Computed values

A free-standing 3.08 nm thick (111) film of Rh in #225 (14-atomic-layer slab, ordered O adsorption on the top side at a coverage of 8 × 10¹⁴ atoms/cm²) was studied in DFT-r2SCAN, where its O height above the topmost atom of the film equals 1.16 angstrom and its shortest O–Rh adsorbate–substrate distance equals 1.96 angstrom.